{"formula": "amorphous oxide of In and Zn in the atomic ratio 1:2", "case": "84 O atoms, defect-free, melt-quenched sample 6", "xc": "DFT (r2SCAN)", "remark": "not checked against measurements; a learned potential made the glass", "site-averaged O 1s binding energy shift ΔEB without final-state effects for the 3 atoms with a first coordination shell of 2 In and 1 Zn, relative to the overall O average [eV]": -0.25, "site-averaged O 1s binding energy shift ΔEB without final-state effects for the 31 atoms with a first coordination shell of 2 In and 2 Zn, relative to the overall O average [eV]": 0.05, "site-averaged O 1s binding energy shift ΔEB without final-state effects for the 5 atoms with a first coordination shell of 3 In and 1 Zn, relative to the overall O average [eV]": -0.15, "site-averaged O 1s binding energy shift ΔEB without final-state effects for the 3 atoms with a first coordination shell of 1 In and 2 Zn, relative to the overall O average [eV]": -0.08, "site-averaged O 1s binding energy shift ΔEB without final-state effects for the 28 atoms with a first coordination shell of 1 In and 3 Zn, relative to the overall O average [eV]": 0.07, "average initial-state chemical shift in O 1s binding energy for the 7 sites that are 4-fold coordinated by zinc, referenced to the mean over all oxygen sites [eV]": -0.02}
{"formula": "hydroxylated hexagonal La2O3(0001), with 10.0 OH per nm²", "case": "surface O atom (bonded to H and 3 La; donating an H bond to F; 0.2 Å below the adsorbate-free surface's top heavy atom) beside reacted ClF3 (split into ClF2 (on La) and F (on La)), coverage 0.83 per nm²", "xc": "HSE06 ΔSCF on r2SCAN+rVV10 geometries", "remark": "its lab check passed, but had no case like this; one of several forms of this termination; the surface is metastable, as it has a lower form; other products may be lower; a little less sure, as it converged slowly", "O 1s core-level binding energy (CLBE, from the surface's pre-adsorption vacuum level, aligned to one measured peak) [eV]": 533.77}
{"formula": "clean monoclinic ZrO2(-111) slab", "case": "surface Zr atom (bonded to 6 O, and to N of the adsorbate; 0.8 Å below the adsorbate-free surface's top heavy atom; one of 2 alike) beside intact adsorbed SiH2(NHtBu)2, coverage = 0.75/nm2", "xc": "r2SCAN ΔSCF on r2SCAN+rVV10 geometries", "remark": "its lab check passed, but had no case like this; less sure for a transition metal in a compound", "ΔBE(Zr 3d5/2) vs. the substrate peak [eV]": -0.07, "initial-state part of BE(Zr 3d5/2) − BE(substrate Zr 3d5/2) [eV]": -0.09, "final-state contribution to the Zr 3d5/2 core-level shift relative to the substrate peak [eV]": 0.02}
{"formula": "monoclinic hafnium dioxide", "sg": "P2_1/c", "case": "W at the Hf position adjacent to Si at the Hf position, charge -1, spin 1/2, about C1 symmetry, nucleus: W with 7 O at 2.04 to 2.18 Å, part of the defect and with the most spin", "xc": "PBEsol on HSE06 geometries", "remark": "may be spin-contaminated", "Voronoi spin population of the atom [electrons]": 1.337}